First-principles data

We ran HSE06 on vacancy-mediated Zr diffusion on the Ge sublattice in tetragonal germanium oxide (path: the lowest for long-range travel along one line, charge -4) (remark: a rival form or path lies close; not checked against measurements) and found that its migration volume (positive if pressure raises the barrier) is 1.3 Å³, its slope of the migration barrier with tensile biaxial strain in the (001) plane is 102 meV/%, its slope of the migration barrier with tensile strain under uniaxial stress along [100] (minimum over orientations) is -18 meV/% and its slope of the migration barrier with tensile strain under uniaxial stress along [100] (maximum over orientations) is 75 meV/%.